Computed values

r²SCAN run on PbAl2TiO6 (No. 15), (001) face, 11.1 Å thick layer finished: calculated band gap Eg = 2.87 eV
HSE06 run on Sr2PtZn (P21/m), (100) surface, 17.3 Å film finished: calculated band gap Eg = 0.00 eV
HSE06 run on TiWO5 (Cm), (010) surface, 5.7 Å film finished: calculated band gap Eg = 3.02 eV
HISS run on PdNi5 (No. 187), (11-20) face, 5.1 Å thick layer finished: calculated band gap Eg = 0.00 eV
DD-RSH-CAM run on BaMgPH (No. 156) finished: calculated band gap Eg = 2.78 eV
optPBE-vdW run on Co8Si (No. 139), (110) face, 20.8 Å thick layer finished: calculated band gap Eg = 0.00 eV
HSE06 run on Ru3Co2 (P-3m1) finished: calculated band gap Eg = 0.00 eV
HSE12s run on TiNi2Cu (Pmmn), (100) surface, 6.3 Å film finished: calculated band gap Eg = 0.00 eV
LDA run on SrIn5 (P6/mmm), (10-10) surface, 17.9 Å film finished: calculated band gap Eg = 0.00 eV
LDA run on Au4Si (No. 20), (001) face, 11.7 Å thick layer finished: calculated band gap Eg = 0.00 eV
PBEsol+U run on Ag2CrO2 (P-3m1), (10-10) surface, 5.0 Å film finished: calculated band gap Eg = 0.00 eV
PBEsol run on Mn6WCr (No. 38) finished: calculated band gap Eg = 0.00 eV
SCAN+rVV10 run on ScTiCo4Ga6 (Amm2) finished: calculated band gap Eg = 0.00 eV
TASK run on TiMo3 (No. 65), (010) face, 4.5 Å thick layer finished: calculated band gap Eg = 0.00 eV
HSE06+D3(BJ) run on ordered Ga0.75Al0.125In0.125Se0.5S0.5 (No. 8) finished: calculated band gap Eg = 2.03 eV
PBEsol run on VReCoPt (No. 10) (remark: doubtful: it relaxed to a cell whose proportions differ from the given one's by over 8%) finished: calculated band gap Eg = 0.00 eV
r²SCAN run on CaNbB4, slab cut parallel to the (11-20) plane, thickness: approx. 8 Å finished: calculated band gap Eg = 0.00 eV
HSE06 run on In4Al2P2SbAs3 (No. 6) finished: calculated band gap Eg = 0.51 eV
HSE06 run on LiMnPt2Sn2 (No. 115) finished: calculated band gap Eg = 0.00 eV
HSE06 run on MgTiCuIn, slab cut parallel to the (110) plane, thickness: approx. 11 Å finished: calculated band gap Eg = 0.00 eV
HSE06 run on Y2ZnAl (No. 123) finished: calculated band gap Eg = 0.00 eV
HSE06 run on SnPb3 (No. 122) finished: calculated band gap Eg = 0.00 eV
r2SCAN+SOC run on MgRh2Zn2 (P4/mbm), (100) surface, 13.8 Å film finished: calculated band gap Eg = 0.00 eV
PBEsol run on D019 TiCo3 (No. 194), (10-10) face, 8.7 Å thick layer finished: calculated band gap Eg = 0.00 eV
PBEsol+SOC run on SnAu (No. 221), (110) face, 7.4 Å thick layer finished: calculated band gap Eg = 0.00 eV [measured: bulk SnAu (B8_1, P63/mmc): band gap 0 eV (a metal, no gap)]
LDA run on Ba4SbTe2Cl (No. 139) finished: calculated band gap Eg = 0.54 eV
r2SCAN+D3(BJ)-ATM run on KCuS (Pnma), (001) surface, 6.2 Å film finished: calculated band gap Eg = 2.18 eV
sX-LDA run on ordered Cd0.4Hg0.6Se0.4S0.6 (No. 8) finished: calculated band gap Eg = 0.22 eV
HSEsol run on Sc3CuAl2, (101) film, about 12 Å thick ({310} on the underlying cubic axes), with Ga for the outermost Al finished: calculated band gap Eg = 0.00 eV
HSE06 run on NbV2Mo (No. 123), (110) face, 6.5 Å thick layer finished: calculated band gap Eg = 0.00 eV
r²SCAN run on PtAgBi2 (P-3m1), (11-20) surface, 8.9 Å film finished: calculated band gap Eg = 0.00 eV
HSE06 run on MgGdAg (No. 189), (10-10) face, 6.6 Å thick layer (remark: not the ground state) finished: calculated band gap Eg = 0.00 eV